{"compound": "Ga2BP3", "space_group": "#44", "method": "GLLB-SC", "hole conductivity effective mass (directional harmonic mean) [m₀]": 0.258}
{"compound": "TaGe", "space_group": "#194", "method": "PET-OMat-S (machine-learned potential)", "V/N [Å³ per atom]": 22.2}
{"compound": "V6AlSiC4", "space_group": "#187", "method": "PBEsol", "ρ_calc [g/cm³]": 5.404, "average nearest-neighbor distance ⟨dNN⟩ [Å]": 2.110, "a-axis length [Å]": 2.890, "unit cell dimension c [Å]": 17.37, "mean radius of the first coordination shell around the vanadium site [Å]": 2.028}
{"compound": "Sc2Sb2SeS2Te3", "system": "sheet", "method": "PBE", "electron effective mass [m₀]": 0.44}
{"compound": "CoCrO4", "space_group": "Pnma", "method": "PBEsol", "a-axis length [Å]": 9.865, "lattice parameter b [Å]": 5.559, "unit cell dimension c [Å]": 4.526, "ρ_calc [g/cm³]": 4.681, "average nearest-neighbor distance ⟨dNN⟩ [Å]": 1.707, "minimum first-shell coordination distance d_min of Cr [Å]": 1.640, "expt.": "CoCrO4 (phase not stated): density 4 g/cm³ (298 K)"}
{"compound": "Pb3ZrTi2O9", "space_group": "Pmm2", "system": "+2% biaxial strain in the (001) plane, other dimensions held", "method": "PBEsol", "remark": "doubtful", "hole conductivity effective mass (directional harmonic mean) [m₀]": 0.559}
{"compound": "BeAl", "space_group": "#166", "method": "MACE-MPA-0 (machine-learned potential)", "ΔE (vs. P-6m2 phase) [meV per atom]": -14.12}
{"compound": "FePd6Au", "space_group": "P4/mmm", "system": "+1.5% biaxial strain in the (110) plane, other dimensions held", "method": "PBE", "DOS within ~0.2 eV of EF [states/eV per atom]": 1.002, "spin polarisation in the vicinity of the Fermi level [%]": -34.85, "largest local spin magnetic moment μ_spin [Bohr magnetons]": 3.320, "strain energy Es [meV per atom]": 7.542, "⟨σ∥⟩ (tension positive) [GPa]": 5.082}
{"compound": "4H-carborundum", "system": "P63mc symmetry prior to optimization", "method": "EDIP (force field)", "ΔE (vs. R3m phase) [meV per atom]": 0.00}
{"compound": "Li5V8O16", "space_group": "#2", "method": "r2SCAN", "magnetization M [μ_B/atom]": 0.03}
{"compound": "Ni2AuAlSb2", "space_group": "#160", "system": "-3.6% equibiaxial strain in (0001)", "method": "PBEsol", "DOS within ~0.2 eV of EF [states/eV per atom]": 0.367, "strain energy Es [meV per atom]": 20.58, "⟨σ∥⟩ (tension positive) [GPa]": -5.364}
{"compound": "MnP-type nickel monosilicide", "system": "+1.2% strain applied along the [001] axis", "method": "PW91", "DOS within ~0.2 eV of EF [states/eV per atom]": 0.303, "strain energy Es [meV per atom]": 0.679, "uniaxial stress σ (positive in tension) [GPa]": 1.308}
{"compound": "La3AlB", "space_group": "#221", "method": "PET-OMat-S (machine-learned potential)", "bulk elastic modulus [GPa]": 45}
{"compound": "GeSiCSn", "space_group": "Pmm2", "method": "PBEsol", "DOS within ~0.2 eV of EF [states/eV per atom]": 0.270, "Fermi velocity averaged over the Fermi surface [10⁵ m/s]": 8.358}
{"compound": "tungsten(IV) sulfide (WS2)", "system": "sheet, isotropic in-plane strain of -1%", "method": "r2SCAN", "electron affinity χ [eV]": 3.84}
{"compound": "Zr4CoAg", "space_group": "#97", "method": "EAM (force field)", "lowest zone-centre optic mode frequency (negative when imaginary) [cm⁻¹]": 75.42}
{"compound": "SnSi3C2Ge2", "space_group": "#25", "system": "-1.2% equibiaxial strain in (100)", "method": "PBE+D3", "DOS within ~0.2 eV of EF [states/eV per atom]": 0.227}
{"compound": "In2AlAsSb2", "space_group": "#156", "system": "+2% equibiaxial strain in (0001)", "method": "PBEsol", "lowest zone-centre optic mode frequency (negative when imaginary) [cm⁻¹]": 37.42}
{"compound": "RuMoN2", "space_group": "#123", "method": "RPBE", "DOS within ~0.2 eV of EF [states/eV per atom]": 0.880, "Fermi velocity averaged over the Fermi surface [10⁵ m/s]": 3.231}
{"compound": "CoAu3", "space_group": "Pm-3m", "method": "PBE", "remark": "not the ground state", "computed energy gap [eV]": 0.00}
{"compound": "Ge5Si3", "space_group": "#156", "method": "PBE0", "computed energy gap [eV]": 1.66}
{"compound": "InGa2Al2Sb5", "space_group": "#44", "system": "-2% equibiaxial strain in (100)", "method": "PBEsol", "computed energy gap [eV]": 0.23}
{"compound": "PtNi3Si4", "space_group": "R3", "system": "-4.5% biaxial strain in the (0001) plane, other dimensions held", "method": "PET-OMat-S (machine-learned potential)", "strain energy Es [meV per atom]": 68.36, "⟨σ∥⟩ (tension positive) [GPa]": -22.07}
{"compound": "Ag3Sb", "space_group": "#187", "method": "PBEsol", "a-axis length [Å]": 3.066, "unit cell dimension c [Å]": 9.438, "ρ_calc [g/cm³]": 9.624, "average nearest-neighbor distance ⟨dNN⟩ [Å]": 2.892, "minimum first-shell coordination distance d_min of Ag [Å]": 2.835, "longest center-to-vertex distance in the Ag coordination polyhedron [Å]": 3.068, "expt.": "Ag3Sb (dyscrasite, Pmm2): density 9.74 g/cm³"}